[r²SCAN+rVV10] Ge2IBr3 (C2/m): E_exf = 11.4 meV Å⁻², layer exfoliation energy (ΔE_exf) = 55 meV atom⁻¹, exfoliation energy relative to a lower-energy bulk stacking = 11.8 meV Å⁻²
[r²SCAN+U+rVV10] MnGa2Cl8 (Pc): E_exf = 12.6 meV Å⁻², layer exfoliation energy (ΔE_exf) = 50 meV atom⁻¹, monolayer IP = 7.88 eV, monolayer EA = 3.44 eV
[r²SCAN+rVV10] In2ZrSe3 (P21/m): E_exf = 29.7 meV Å⁻², layer exfoliation energy (ΔE_exf) = 89 meV atom⁻¹, monolayer IP = 4.85 eV, monolayer EA = 3.88 eV, overall nucleus-to-nucleus thickness of the 2D sheet = 8.68 Å
[r²SCAN+rVV10] BiHfSe (P3m1): E_exf = 24.0 meV Å⁻², layer exfoliation energy (ΔE_exf) = 91 meV atom⁻¹, density of states D(EF) of the free-standing layer = 0.49 per eV per atom, electrostatic potential step across the monolayer = 0.31 eV, overall nucleus-to-nucleus thickness of the 2D sheet = 3.83 Å
[r²SCAN+rVV10] ZnSnGe2Cl8 (P-1): E_exf = 15.3 meV Å⁻², layer exfoliation energy (ΔE_exf) = 58 meV atom⁻¹, monolayer IP = 6.47 eV, monolayer EA = 3.05 eV
[r²SCAN+rVV10] BaCa3Pt (I4mm): E_exf = 63.8 meV Å⁻², layer exfoliation energy (ΔE_exf) = 418 meV atom⁻¹, density of states D(EF) of the free-standing layer = 0.35 per eV per atom, electrostatic potential step across the monolayer = 0.29 eV, overall nucleus-to-nucleus thickness of the 2D sheet = 5.76 Å
[r²SCAN+rVV10] Nb3SeI3Br4 (P3m1): E_exf = 16.6 meV Å⁻², layer exfoliation energy (ΔE_exf) = 71 meV atom⁻¹, electrostatic potential step across the monolayer = 0.39 eV
[r²SCAN+U+rVV10] Ni2CoCl6 (C2/m): E_exf = 13.9 meV Å⁻², layer exfoliation energy (ΔE_exf) = 49 meV atom⁻¹, monolayer IP = 7.70 eV, monolayer EA = 4.57 eV
[r²SCAN+rVV10] BaSrPd (P3m1): E_exf = 37.2 meV Å⁻², layer exfoliation energy (ΔE_exf) = 213 meV atom⁻¹, exfoliation energy relative to a lower-energy bulk stacking = 38.1 meV Å⁻², density of states D(EF) of the free-standing layer = 0.95 per eV per atom, electrostatic potential step across the monolayer = 0.19 eV
[r²SCAN+rVV10] PbF4 (I4/mmm): E_exf = 27.6 meV Å⁻², layer exfoliation energy (ΔE_exf) = 101 meV atom⁻¹, monolayer IP = 11.05 eV
[r²SCAN+rVV10] Bi2WO4(TeO3)2 (C2/c): E_exf = 53.6 meV Å⁻², layer exfoliation energy (ΔE_exf) = 122 meV atom⁻¹, monolayer IP = 6.15 eV
[r²SCAN+rVV10] Bi3B5O12 (Pnma): E_exf = 70.1 meV Å⁻², layer exfoliation energy (ΔE_exf) = 88 meV atom⁻¹, exfoliation energy of the unrelaxed monolayer = 89.4 meV Å⁻²
[r²SCAN+rVV10] AuInSe2 (P-1): E_exf = 21.7 meV Å⁻², layer exfoliation energy (ΔE_exf) = 76 meV atom⁻¹, monolayer IP = 5.64 eV
[r²SCAN+rVV10] AlPoI (P21/c): E_exf = 13.7 meV Å⁻², layer exfoliation energy (ΔE_exf) = 70 meV atom⁻¹, monolayer IP = 6.08 eV, monolayer EA = 3.17 eV
[r²SCAN+rVV10] TaSe3 (Pmmn): E_exf = 19.4 meV Å⁻², layer exfoliation energy (ΔE_exf) = 67 meV atom⁻¹, exfoliation energy relative to a lower-energy bulk stacking = 25.5 meV Å⁻², density of states D(EF) of the free-standing layer = 0.35 per eV per atom, work function of the layer = 5.70 eV
[r²SCAN+rVV10] SbSe2 (C2/m): E_exf = 19.8 meV Å⁻², layer exfoliation energy (ΔE_exf) = 107 meV atom⁻¹, monolayer IP = 5.25 eV
[r²SCAN+rVV10] ScPSe2S2 (P-1): E_exf = 15.5 meV Å⁻², layer exfoliation energy (ΔE_exf) = 54 meV atom⁻¹, monolayer IP = 6.34 eV, monolayer EA = 4.56 eV
[r²SCAN+rVV10] NaSbI4 (C2/m): E_exf = 11.0 meV Å⁻², layer exfoliation energy (ΔE_exf) = 62 meV atom⁻¹, exfoliation energy relative to a lower-energy bulk stacking = 12.1 meV Å⁻²
[r²SCAN+rVV10] SnGe6Se8 (R-3): E_exf = 18.1 meV Å⁻², layer exfoliation energy (ΔE_exf) = 88 meV atom⁻¹, monolayer IP = 5.64 eV
[r²SCAN+rVV10] Cu2TiF8 (C2/m): E_exf = 24.4 meV Å⁻², layer exfoliation energy (ΔE_exf) = 82 meV atom⁻¹, exfoliation energy of the unrelaxed monolayer = 29.8 meV Å⁻², monolayer IP = 8.14 eV
[r²SCAN+rVV10] SrAt2 (P-3m1): E_exf = 10.5 meV Å⁻², layer exfoliation energy (ΔE_exf) = 70 meV atom⁻¹, monolayer IP = 6.63 eV
[r²SCAN+rVV10] Ba(AsF6)2 (P1): E_exf = 9.3 meV Å⁻², layer exfoliation energy (ΔE_exf) = 14 meV atom⁻¹, monolayer IP = 11.25 eV, monolayer EA = 4.64 eV
[r²SCAN+rVV10] TiTaTe4 (P2/m): E_exf = 21.2 meV Å⁻², layer exfoliation energy (ΔE_exf) = 85 meV atom⁻¹, exfoliation energy relative to a lower-energy bulk stacking = 23.0 meV Å⁻², density of states D(EF) of the free-standing layer = 0.51 per eV per atom, work function of the layer = 4.64 eV
[r²SCAN+rVV10] Ag3MgCl8 (C2/m): E_exf = 13.6 meV Å⁻², layer exfoliation energy (ΔE_exf) = 56 meV atom⁻¹, density of states D(EF) of the free-standing layer = 0.39 per eV per atom, work function of the layer = 7.06 eV, monolayer total magnetic moment = 2.78 μB per formula unit